First-principles data

monoclinic ordered PbGe3.5Si0.5 (Cm, #8)
functional: DFT (r2SCAN)
average bond length from Pb to its 4 closest atoms: 2.699 angstrom

MgBeSnPbP2As2 (P1)
functional: DFT (r2SCAN)
average bond length from Pb to its 4 closest atoms: 2.690 angstrom

triclinic PbSnGe2Si2 (P-1, #2)
functional: DFT (r2SCAN)
average bond length from Pb to its 4 closest atoms: 2.737 angstrom

Sn3Pb2Si3 (Amm2)
functional: DFT (r2SCAN)
average bond length from Pb to its 4 closest atoms: 2.801 angstrom